DFT results

When Sn5CdTe5Se in Cm is calculated with GGA-PBEsol, the alloy formation enthalpy from the C2/m parent compounds Sn$_5$CdSe$_6$ and Sn$_5$CdTe$_6$ is 7.914 meV atom⁻¹.
We ran GGA-PBEsol on Sn$_5$CdTe$_3$Se$_3$ in P1 (remark: doubtful: the cell and its end members may not have kept one structure) and found that its alloy formation enthalpy from the C2/m parent compounds Sn$_5$CdSe$_6$ and Sn$_5$CdTe$_6$ is 12.47 meV atom⁻¹.
When Sn5CdTeSe5 in Cm is calculated with BEEF-vdW (remark: doubtful: it includes the strain energy of another functional's geometry), the alloy formation enthalpy from the C2/m parent compounds Sn$_5$CdSe$_6$ and Sn$_5$CdTe$_6$ is 0.168 meV atom⁻¹.